First-principles data

Formula  Space group  Case  Method  Remark  Result
Zr8C3N5  No. 12  C2/m site ordering, fraction of unlike pairs = 54%  WC  -  D(E) averaged from about 0.4 eV below to about 0.4 eV above EF 0.267 states/eV per atom
VMoGe4  P21/m  -  DFT-PBEsol  -  a-axis lattice constant 6.304 Å; cell parameter along the b axis 3.396 Å; c lattice constant 8.534 Å; mass per unit volume 7.951 g cm⁻³; mean nearest-neighbour (NN) spacing 2.557 Å; lattice angle β of the conventional cell 90.06 °
PtPdTeSe3  No. 7  -  DFT (LDA)  doubtful: it includes the strain energy of another functional's geometry  ΔEf -0.21 eV/atom
BAlP2  No. 115  strained +1.5% in shear between [110] and [001]  PBE+rVV10L  -  computed bandgap energy 0.57 eV